1. Al₃RhRu₂ in P3̄m1, neutral vacancy on the Ru sublattice, 36-atom cell, μi = μi(pure element): HSE06 (remark: doubtful: it includes the strain energy of another functional's geometry) ΔEf 1.78 eV